the antimony telluride monolayer/purple plague (111) interface was studied in r²SCAN+rVV10 with HSE06 band edges (remark: this method failed a lab check: a barrier's change between two contacts, against spectra), where its electron barrier equals -0.396 eV and its hole barrier equals 1.13 eV. the C49 zirconium disilicide (010)/monoclinic HZO(001) [ferroelectric hafnia (100)] interface was studied in r²SCAN+rVV10 with HSE06 band edges (remark: this method failed a lab check: a barrier's change between two metals on one substrate), where its electron barrier equals 1.14 eV and its hole barrier equals 4.58 eV. Within r²SCAN+rVV10 with HSE06 band edges, the CsCl-type TmTl(110)/tetragonal lead titanate (100) interface (remark: this method failed a lab check: a barrier's change between two metals on one substrate; 4f levels left out) is found to have an electron barrier of 0.134 eV and a hole barrier of 2.72 eV. the bcc tungsten(110)/orthorhombic Ag₂BaSnS₄(010) interface was studied in r²SCAN+rVV10 with HSE06 band edges (remark: this method failed a lab check: a barrier's change between two metals on one substrate), where its electron barrier equals 0.972 eV and its hole barrier equals 0.349 eV.